At the PBEsol+D3(BJ) level, the neutral Zn vacancy (V_Zn) (site 1 of 2) in HgZn3S4 (mercury zinc sulfide) (space group P-4m2) (under +1.2% of biaxial strain in the (001) plane (on the ordered crystal's own axes), 32-atom cell, from the pure elements) (remark: doubtful: it includes the strain energy of another functional's geometry) shows a defect formation enthalpy ΔH_f of 3.83 eV. According to GGA-PBEsol, neutral antisite As on the Al sublattice (As_Al) in In2AlPAs2 (space group Cm) (30-atom cell, from the pure elements) has a defect formation enthalpy ΔH_f of 2.09 eV. According to PBE+D3(BJ), neutral antisite S on the Se sublattice (S_Se) (site 1 of 3) in Mo2SSe3 (space group P3m1) (24-atom cell, from the pure elements) has a defect formation enthalpy ΔH_f of -0.52 eV. At the MACE-MPA-0 (machine-learned potential) level, neutral antisite In on the Ga sublattice (In_Ga) (site 1 of 3) in InGaAs2 (indium gallium arsenide) (space group P1) (24-atom cell, from the pure elements) shows a defect formation enthalpy ΔH_f of 0.22 eV.